Q: What does PBEsol+DMFT give for NbC in F-43m?
A: The computed electronic band gap is 0.0 eV.
In the lab, NbC (phase not stated) shows a band gap of 0 eV (a metal, no gap).